At the r2SCAN level, an O atom (bonded to 1 In, 1 Ga and 2 Zn; 2.86 Å from the defect) at interstitial H (charge -1; as H on metal; nearest metals Ga at 1.6 Å, Zn at 2.0 Å, Zn at 2.4 Å, Ga at 3.1 Å and Zn at 3.1 Å) in a-InGaZnO<sub>4</sub> (cooling rate 3 K/ps) (remark: not checked against measurements; a learned potential made the glass; usually not the lowest form at this charge; without the cell's charged background, about 0.2 eV higher per unit of positive charge; with the core hole its sign may differ) shows an initial-state O 1s core-level shift (CLS) from the mean O binding energy in the defect-free film of 0.18 eV and an O 1s binding energy shift in the initial-state approximation, relative to the same atom without the defect of -0.08 eV.

At the r2SCAN level, an O atom (of a hydroxyl; neighbours Ga at 1.88 Å (which has 4 O), In at 2.13 Å (5 O); H at 0.972 Å; 0.97 Å from the defect) at interstitial H (charge -1; as a hydroxyl; nearest metals Ga at 2.3 Å, In at 2.7 Å, Ga at 2.9 Å, In at 2.9 Å and Ga at 2.9 Å) in amorphous oxide with a metal composition of In:Ga:Zn = 2:2:1 (remark: not checked against measurements; a learned potential made the glass; metals trap two of the electrons, and in HSE06 such forms are almost never as stable as charge +1; without the cell's charged background, about 0.2 eV higher per unit of positive charge; with the core hole its sign may differ) shows an initial-state O 1s core-level shift (CLS) from the mean O binding energy in the defect-free film of 1.39 eV and an O 1s binding energy shift in the initial-state approximation, relative to the same atom without the defect of 1.69 eV.

According to r2SCAN, an O atom (bonded to 3 Ga; 3.73 Å from the defect) at interstitial H (charge -1; as a hydroxyl; nearest metals Ga at 2.6 Å, Ga at 2.6 Å, Ga at 2.8 Å, Ga at 2.8 Å and Ga at 2.9 Å) in non-crystalline Ga<sub>2</sub>O<sub>3</sub> (remark: not checked against measurements; a learned potential made the glass; metals trap two of the electrons, and in HSE06 such forms are almost never as stable as charge +1; without the cell's charged background, about 0.2 eV higher per unit of positive charge; with the core hole its sign may differ) has an initial-state O 1s core-level shift (CLS) from the mean O binding energy in the defect-free film of -0.51 eV and an O 1s binding energy shift in the initial-state approximation, relative to the same atom without the defect of 0.04 eV.

According to r2SCAN, an O atom (neighbours Ga at 1.80 Å (which has 4 O), Ga at 1.87 Å (5 O), In at 2.19 Å (6 O); 2.49 Å from the defect) at an O vacancy (charge +2; the missing O was bonded to 2 In and 2 Ga; nearest metals In at 2.1 Å, Ga at 2.4 Å, Ga at 2.5 Å, In at 2.5 Å and Ga at 3.6 Å) in In-Ga-O in the amorphous phase (In:Ga at. ratio 1:2) (remark: not checked against measurements; a learned potential made the glass; without the cell's charged background, about 0.2 eV higher per unit of positive charge; with the core hole its sign may differ) has an initial-state O 1s core-level shift (CLS) from the mean O binding energy in the defect-free film of 0.18 eV and an O 1s binding energy shift in the initial-state approximation, relative to the same atom without the defect of 0.83 eV.

According to r2SCAN, an O atom (bonded to 1 In, 1 Ga and 1 Zn; to 2 In, 1 Ga and 1 Zn without the defect; 1.93 Å from the defect) at an O vacancy holding two H (charge +2; as one H on metal and a hydroxyl; the missing O was bonded to 2 In and 2 Zn; nearest metals Zn at 1.9 Å, In at 2.2 Å, In at 2.2 Å, Zn at 2.6 Å and Zn at 3.5 Å) in amorphous oxide with a metal composition of In:Ga:Zn = 2:1:1 (remark: not checked against measurements; a learned potential made the glass; without the cell's charged background, about 0.2 eV higher per unit of positive charge; with the core hole its sign may differ) has an initial-state O 1s core-level shift (CLS) from the mean O binding energy in the defect-free film of 0.50 eV and an O 1s binding energy shift in the initial-state approximation, relative to the same atom without the defect of 0.11 eV.

At the r2SCAN level, an O atom (bonded to 1 In and 3 Zn; 2.77 Å from the defect) at an O vacancy holding two H (charge 0; as two H on metals; the missing O was bonded to 2 In and 2 Zn; nearest metals Zn at 1.9 Å, In at 2.1 Å, In at 2.2 Å, Zn at 3.0 Å and Zn at 3.3 Å) in amorphous In-Zn oxide (In:Zn = 1:2) (remark: not checked against measurements; a learned potential made the glass; with the core hole its sign may differ) shows an initial-state O 1s core-level shift (CLS) from the mean O binding energy in the defect-free film of -0.13 eV and an O 1s binding energy shift in the initial-state approximation, relative to the same atom without the defect of -0.22 eV.

At the r2SCAN level, an O atom (bonded to 1 Ga and 2 Zn; 2.90 Å from the defect) (the lower in shift of 2 such) at an O vacancy holding one H (charge -1; as H on metal; the missing O was bonded to 1 Ga and 2 Zn; nearest metals Zn at 1.8 Å, Zn at 2.1 Å, Zn at 2.7 Å, Zn at 2.7 Å and Ga at 2.9 Å) in Ga-Zn-O in the amorphous phase (Ga:Zn at. ratio 1:5) (remark: not checked against measurements; a learned potential made the glass; metals trap two of the electrons, and in HSE06 such forms are almost never as stable as charge +1; without the cell's charged background, about 0.2 eV higher per unit of positive charge; with the core hole its sign may differ) shows an initial-state O 1s core-level shift (CLS) from the mean O binding energy in the defect-free film of -0.45 eV and an O 1s binding energy shift in the initial-state approximation, relative to the same atom without the defect of 0.07 eV.

At the r2SCAN level, an O atom (bonded to 1 In, 1 Ga and 1 Zn; 2.57 Å from the defect) at interstitial H (charge -1; as H on metal; nearest metals Ga at 1.6 Å, In at 2.2 Å, Zn at 2.5 Å, In at 3.4 Å and Ga at 3.5 Å) in amorphous In-Ga-Zn oxide (In:Ga:Zn = 1:1:4) (remark: not checked against measurements; a learned potential made the glass; usually not the lowest form at this charge; includes a lasting rearrangement of the glass; without the cell's charged background, about 0.2 eV higher per unit of positive charge; with the core hole its sign may differ) shows an initial-state O 1s core-level shift (CLS) from the mean O binding energy in the defect-free film of 0.09 eV and an O 1s binding energy shift in the initial-state approximation, relative to the same atom without the defect of -0.16 eV.

At the r2SCAN level, an O atom (bonded to 3 Ga and 1 Zn; to 3 Ga without the defect; 2.80 Å from the defect) at interstitial H (charge -1; as H on metal; nearest metals Ga at 1.6 Å, Zn at 1.8 Å, Zn at 2.8 Å, Ga at 2.9 Å and Ga at 2.9 Å) in Ga-Zn-O in the amorphous phase (Ga:Zn at. ratio 1:2) (remark: not checked against measurements; a learned potential made the glass; usually not the lowest form at this charge; without the cell's charged background, about 0.2 eV higher per unit of positive charge; with the core hole its sign may differ) shows an initial-state O 1s core-level shift (CLS) from the mean O binding energy in the defect-free film of 0.22 eV and an O 1s binding energy shift in the initial-state approximation, relative to the same atom without the defect of -0.36 eV.

At the r2SCAN level, an O atom (bonded to 3 In and 1 Ga; 3.45 Å from the defect) at an O vacancy (charge 0; the missing O was bonded to 1 In, 1 Ga and 2 Zn; nearest metals Zn at 1.5 Å, Ga at 1.7 Å, In at 1.9 Å, Zn at 2.6 Å and Zn at 3.6 Å) in amorphous oxide with a metal composition of In:Ga:Zn = 2:1:2 (remark: not checked against measurements; a learned potential made the glass; with the core hole its sign may differ) shows an initial-state O 1s core-level shift (CLS) from the mean O binding energy in the defect-free film of -0.03 eV and an O 1s binding energy shift in the initial-state approximation, relative to the same atom without the defect of -0.13 eV.

At the r2SCAN level, an O atom (bonded to 4 In; 3.83 Å from the defect) at an O vacancy holding two H (charge +2; as one H on metal and a hydroxyl; the missing O was bonded to 4 In; nearest metals In at 2.1 Å, In at 2.5 Å, In at 2.8 Å, In at 2.9 Å and In at 3.5 Å) in non-crystalline In<sub>2</sub>O<sub>3</sub> (remark: not checked against measurements; a learned potential made the glass; without the cell's charged background, about 0.2 eV higher per unit of positive charge; with the core hole its sign may differ) shows an initial-state O 1s core-level shift (CLS) from the mean O binding energy in the defect-free film of 0.08 eV and an O 1s binding energy shift in the initial-state approximation, relative to the same atom without the defect of 0.15 eV.

At the r2SCAN level, an O atom (bonded to 1 In, 1 Ga and 2 Zn; 2.23 Å from the defect) at an O vacancy holding two H (charge 0; as two H on metals; the missing O was bonded to 1 Ga and 3 Zn; nearest metals Zn at 1.7 Å, Zn at 1.9 Å, Zn at 1.9 Å, Ga at 2.4 Å and In at 3.5 Å) in amorphous oxide with a metal composition of In:Ga:Zn = 1:2:1 (remark: not checked against measurements; a learned potential made the glass; includes a lasting rearrangement of the glass; with the core hole its sign may differ) shows an initial-state O 1s core-level shift (CLS) from the mean O binding energy in the defect-free film of 0.09 eV and an O 1s binding energy shift in the initial-state approximation, relative to the same atom without the defect of 0.96 eV.

At the r2SCAN level, an O atom (bonded to 4 In; to 3 In without the defect; 3.29 Å from the defect) at an O vacancy (charge +2; the missing O was bonded to 4 In; nearest metals In at 2.1 Å, In at 2.3 Å, In at 2.7 Å, In at 2.9 Å and In at 3.2 Å) in amorphous oxide with a metal composition of In:Ga:Zn = 10:1:1 (remark: not checked against measurements; a learned potential made the glass; without the cell's charged background, about 0.2 eV higher per unit of positive charge; with the core hole its sign may differ) shows an initial-state O 1s core-level shift (CLS) from the mean O binding energy in the defect-free film of 0.31 eV and an O 1s binding energy shift in the initial-state approximation, relative to the same atom without the defect of 0.39 eV.

According to r2SCAN, an O atom (bonded to 1 In and 2 Zn; 3.07 Å from the defect) at an O vacancy holding one H (charge +1; as H on metal; the missing O was bonded to 1 In, 1 Ga and 2 Zn; nearest metals Zn at 2.0 Å, Zn at 2.0 Å, In at 2.5 Å, Ga at 2.9 Å and Ga at 3.2 Å) in amorphous oxide with a metal composition of In:Ga:Zn = 3:1:2 (remark: not checked against measurements; a learned potential made the glass; without the cell's charged background, about 0.2 eV higher per unit of positive charge; with the core hole its sign may differ) has an initial-state O 1s core-level shift (CLS) from the mean O binding energy in the defect-free film of -0.65 eV and an O 1s binding energy shift in the initial-state approximation, relative to the same atom without the defect of 0.12 eV.

At the r2SCAN level, an O atom (bonded to 3 In; to 4 In without the defect; 3.36 Å from the defect) at an O vacancy holding one H (charge +1; as H on metal; the missing O was bonded to 2 In and 1 Ga; nearest metals Ga at 1.8 Å, In at 2.6 Å, In at 2.6 Å, Ga at 2.9 Å and In at 3.6 Å) in In-Ga-O in the amorphous phase (In:Ga at. ratio 3:1) (remark: not checked against measurements; a learned potential made the glass; without the cell's charged background, about 0.2 eV higher per unit of positive charge; with the core hole its sign may differ) shows an initial-state O 1s core-level shift (CLS) from the mean O binding energy in the defect-free film of -0.02 eV and an O 1s binding energy shift in the initial-state approximation, relative to the same atom without the defect of -0.18 eV.

According to r2SCAN, an O atom (bonded to 2 In, 1 Ga and 1 Zn; 3.44 Å from the defect) at an O vacancy (charge 0; the missing O was bonded to 1 In, 1 Ga and 1 Zn; nearest metals Ga at 1.7 Å, In at 1.8 Å, Zn at 2.5 Å, Zn at 3.3 Å and Zn at 3.5 Å) in amorphous oxide with a metal composition of In:Ga:Zn = 1:3:6 (remark: not checked against measurements; a learned potential made the glass; with the core hole its sign may differ) has an initial-state O 1s core-level shift (CLS) from the mean O binding energy in the defect-free film of -0.15 eV and an O 1s binding energy shift in the initial-state approximation, relative to the same atom without the defect of -0.21 eV.